Computed values

crystal	symmetry	system	method	remark	top zone-centre optical mode [cm^-1]
PtPd2Si4	R-3m, no. 166	3 GPa	MACE-MPA-0 (machine-learned potential)	without LO-TO splitting	346
Ti4CuZn	P4/mmm, no. 123	-	PET-OMat-S (machine-learned potential)	without LO-TO splitting	275
Sc2RuPd	P4/mmm, no. 123	in the Sc2RuNi lattice	hybrid DFT (HSE06)	doubtful: differences from other cells or methods may come from unequal k-meshes, smearings or other settings; without LO-TO splitting	360
SrCaCd2	Fm-3m, no. 225	-	optPBE-vdW	without LO-TO splitting	142